{"formula": "CdSnO3 (cadmium metastannate)", "sg": "R32, #155", "case": "R3 configuration, 75% heteroatomic pairs", "xc": "r²SCAN", "density [g/cm³]": 7.191, "mean distance to the nearest neighbour [Å]": 2.106, "experiment": "CdSnO3 (perovskite type, Pnma): density 7.615 g/cm³ (X-ray cell volume)"}